First-principles data

compound & symmetry & case & theory & remark & result \\
\hline
InAs & F-43m & slip by 1/2[1-10] on (111), in the shuffle set, under 3% tensile strain along the plane's normal, counting the work against that constant stress & DFT-r2SCAN & not checked against measurements & unstable stacking fault energy (also relaxed sideways) 813 mJ/m²; fraction of the slip at the energy's maximum (also relaxed sideways) 0.5 \\
GaSb (gallium antimonide) & F4̄3m, no. 216 & glide on (111) with slip vector 1/2[11̄0], shuffle set, free-electron concentration of 2×10²⁰ cm⁻³ & DFT-r2SCAN & not checked against measurements & unstable stacking fault energy (also relaxed sideways) 933 mJ/m²; fraction of the slip at the energy's maximum (also relaxed sideways) 0.5 \\
InP (indium(III) phosphide) & F4̄3m, no. 216 & glide on (111) with slip vector 1/2[11̄0], shuffle set, free-electron concentration of 2×10²⁰ cm⁻³ & HSE06 on r2SCAN geometries & not checked against measurements & unstable stacking fault energy (also relaxed sideways) 911 mJ/m² \\
PtSi (platinum silicide) & Pnma, no. 62 & shear displacement by [010] across the (101) plane, interplanar spacing at the slip plane 1.53 Å, lattice parameters b < a < c & DFT-r2SCAN & not checked against measurements & unstable stacking fault energy (also relaxed sideways) 586 mJ/m²; fraction of the slip at the energy's maximum (also relaxed sideways) 0.68 \\
ZnSe (zinc(II) selenide) & F4̄3m, no. 216 & glide on (111) with slip vector 1/2[11̄0], shuffle set, free-electron concentration of 10×10²⁰ cm⁻³ & LDA on r2SCAN geometries & not checked against measurements & unstable stacking fault energy (also relaxed sideways) 546 mJ/m² \\
V₂AlC (vanadium aluminum carbide) & P6₃/mmc, no. 194 & glide on (011̄0) with slip vector 1/3[21̄1̄0], cut between adjacent atomic planes with a spacing of 0.83 Å & PBEsol on r2SCAN geometries & not checked against measurements & unstable stacking fault energy (also relaxed sideways) 2845 mJ/m² \\
ZnS & F-43m & slip by 1/2[1-10] on (111), in the shuffle set, under 2% tensile biaxial strain in the plane & HSE06 on r2SCAN geometries & not checked against measurements & unstable stacking fault energy (also relaxed sideways) 871 mJ/m² \\
Ru (ruthenium metal) & P6₃/mmc, no. 194 & glide on (101̄0) with slip vector 1/3[1̄21̄0], normal strain of +3% across the plane (positive = tensile), σ_⊥ held at the resulting value and its work included & LDA on r2SCAN geometries & not checked against measurements & unstable stacking fault energy (relaxed only along the normal) 981 mJ/m² \\
SiC (silicon carbide) & P6₃mc, no. 186 & glide on (0001) with slip vector 1/3[21̄1̄0], cut between bilayers, i.e. shuffle set & DFT-r2SCAN & not checked against measurements & unstable stacking fault energy (relaxed only along the normal) 4259 mJ/m²; fraction of the slip at the energy's maximum (relaxed only along the normal) 0.5; greatest restoring stress (relaxed only along the normal) 44.65 GPa \\
BeO (beryllia) & P6₃mc, no. 186 & glide on (112̄2) with slip vector 1/3[1̄1̄23], cut between adjacent atomic planes with a spacing of 0.86 Å & DFT-r2SCAN & not checked against measurements & unstable stacking fault energy (also relaxed sideways) 2992 mJ/m²; fraction of the slip at the energy's maximum (also relaxed sideways) 0.69 \\
Ga₂O₃ (gallium(III) oxide) & R3̄c, no. 167 & glide on (0001) with slip vector 1/3[112̄0], cut between adjacent atomic planes with a spacing of 0.59 Å & DFT-r2SCAN & not checked against measurements & unstable stacking fault energy (relaxed only along the normal) 2627 mJ/m²; fraction of the slip at the energy's maximum (relaxed only along the normal) 0.56; greatest restoring stress (relaxed only along the normal) 27.71 GPa \\
AlSb (aluminum antimonide) & F4̄3m, no. 216 & glide on (111) with slip vector 1/6[112̄], glide set, on the plane adjacent to a pre-existing intrinsic stacking fault, as in twinning & LDA on r2SCAN geometries & not checked against measurements & unstable stacking fault energy (relaxed only along the normal, relative to the perfect crystal) 1136 mJ/m²; fault energy after the whole slip (relaxed only along the normal, relative to the perfect crystal) 21.4 mJ/m² \\
AlAs (aluminum arsenide) & F4̄3m, no. 216 & glide on (111) with slip vector 1/6[112̄], glide set, p = 10×10²⁰ cm⁻³ & DFT-r2SCAN & not checked against measurements & unstable stacking fault energy (relaxed only along the normal) 1021 mJ/m²; fraction of the slip at the energy's maximum (relaxed only along the normal) 0.5; greatest restoring stress (relaxed only along the normal) 14.13 GPa; fault energy after the whole slip (relaxed only along the normal) 23.4 mJ/m² \\
TiO₂ (titania) & P4₂/mnm, no. 136 & shear displacement by [001] across the (010) plane, cut between adjacent atomic planes with a spacing of 0.90 Å & DFT-r2SCAN & not checked against measurements; the crystal is soft or unstable, so it depends on the cell's height & unstable stacking fault energy (relaxed only along the normal) 1888 mJ/m²; fraction of the slip at the energy's maximum (relaxed only along the normal) 0.5; greatest restoring stress (relaxed only along the normal) 20.37 GPa \\
W (tungsten) & Im3̄m, no. 229 & shear displacement by [001] across the (100) plane & LDA on r2SCAN geometries & not checked against measurements & unstable stacking fault energy (relaxed only along the normal) 3816 mJ/m² \\
GaAs (gallium(III) arsenide) & F4̄3m, no. 216 & glide on (111) with slip vector 1/2[11̄0], on the shuffle plane, 3% out-of-plane stretch, constant-stress work term included & PBEsol on r2SCAN geometries & not checked against measurements & unstable stacking fault energy (relaxed only along the normal) 1124 mJ/m² \\
MoSi₂ (molybdenum disilicide) & I4/mmm, no. 139 & shear displacement by [100] across the (011) plane, cut between adjacent atomic planes with a spacing of 0.98 Å & PBEsol on r2SCAN geometries & not checked against measurements & unstable stacking fault energy (relaxed only along the normal) 2101 mJ/m² \\
BAs (boron arsenide) & F4̄3m, no. 216 & glide on (111) with slip vector 1/6[112̄], glide set, electron-doped to 2×10²⁰ e⁻/cm³ & PBEsol on r2SCAN geometries & not checked against measurements & unstable stacking fault energy (relaxed only along the normal) 2371 mJ/m²; fault energy after the whole slip (relaxed only along the normal) 34.5 mJ/m² \\
CoSi₂ (cobalt disilicide) & Fm3̄m, no. 225 & glide on (111) with slip vector 1/2[11̄0], interplanar spacing at the slip plane 1.57 Å, 2% biaxial tensile strain in the slip plane & PBEsol on r2SCAN geometries & not checked against measurements & unstable stacking fault energy (also relaxed sideways) 1287 mJ/m² \\
ZnTe (zinc telluride) & F4̄3m, no. 216 & glide on (111) with slip vector 1/2[11̄0], glide-set slip & HSE06 on r2SCAN geometries & not checked against measurements & unstable stacking fault energy (relaxed only along the normal) 2023 mJ/m² \\
PdGe (palladium monogermanide) & Pnma, no. 62 & shear displacement by [001] across the (010) plane, interplanar spacing at the slip plane 1.78 Å, lattice parameters b < a < c & PBEsol on r2SCAN geometries & not checked against measurements & unstable stacking fault energy (relaxed only along the normal) 1284 mJ/m² \\
C & Fd-3m & slip by 1/6[11-2] on (111), in the glide set, with 2×10²⁰ free electrons per cm³ & PBEsol on r2SCAN geometries & not checked against measurements & unstable stacking fault energy (relaxed only along the normal) 5433 mJ/m²; fault energy after the whole slip (relaxed only along the normal) 259 mJ/m² \\
Cd (cadmium metal) & P6₃/mmc, no. 194 & glide on (101̄1) with slip vector 1/3[1̄21̄0] & LDA on r2SCAN geometries & not checked against measurements & unstable stacking fault energy (also relaxed sideways) 332 mJ/m² \\
Nb (niobium metal) & Im3̄m, no. 229 & glide on (112) with slip vector 1/2[111̄] & RPBE on r2SCAN geometries & not checked against measurements & unstable stacking fault energy (relaxed only along the normal) 746 mJ/m² \\
BP (boron phosphide) & F4̄3m, no. 216 & glide on (001) with slip vector 1/2[110], cut between adjacent atomic planes with a spacing of 1.13 Å & PBEsol on r2SCAN geometries & not checked against measurements & unstable stacking fault energy (relaxed only along the normal) 5787 mJ/m² \\
IrSi (iridium monosilicide) & Pnma, no. 62 & shear displacement by [100] across the (010) plane, interplanar spacing at the slip plane 1.63 Å, lattice parameters b < a < c & DFT-r2SCAN & not checked against measurements & unstable stacking fault energy (relaxed only along the normal) 1642 mJ/m²; fraction of the slip at the energy's maximum (relaxed only along the normal) 0.38; greatest restoring stress (relaxed only along the normal) 17.75 GPa \\
Pb (metallic lead) & Fm3̄m, no. 225 & glide on (110) with slip vector 1/2[11̄0] & RPBE on r2SCAN geometries & not checked against measurements & unstable stacking fault energy (relaxed only along the normal) 152 mJ/m² \\
RhAl (rhodium aluminide) & Pm3̄m, no. 221 & glide on (112) with slip vector 1/2[111̄] & LDA on r2SCAN geometries & not checked against measurements; the energy rises all the way to the end & unstable stacking fault energy (relaxed only along the normal) 1570 mJ/m² \\
CuAl₂ (copper dialuminide) & I4/mcm, no. 140 & glide on (110) with slip vector 1/2[11̄1], cut between adjacent atomic planes with a spacing of 1.35 Å & RPBE on r2SCAN geometries & not checked against measurements & unstable stacking fault energy (relaxed only along the normal) 953 mJ/m² \\
ZnO (zinc(II) oxide) & P6₃mc, no. 186 & glide on (0001) with slip vector 1/3[11̄00], glide set, electron-doped to 2×10²⁰ e⁻/cm³ & LDA on r2SCAN geometries & not checked against measurements & unstable stacking fault energy (relaxed only along the normal) 1060 mJ/m²; fault energy after the whole slip (relaxed only along the normal) 50.3 mJ/m² \\
AlN (aluminum nitride) & P6₃mc, no. 186 & glide on (101̄0) with slip vector 1/3[1̄21̄0], slip plane between atomic planes 1.79 Å apart, n = 10×10²⁰ cm⁻³ & PBEsol on r2SCAN geometries & not checked against measurements & unstable stacking fault energy (relaxed only along the normal) 2373 mJ/m² \\
GaP (gallium(III) phosphide) & F4̄3m, no. 216 & glide on (111) with slip vector 1/2[11̄0], cut between bilayers, i.e. shuffle set & PBEsol on r2SCAN geometries & not checked against measurements & unstable stacking fault energy (also relaxed sideways) 1263 mJ/m² \\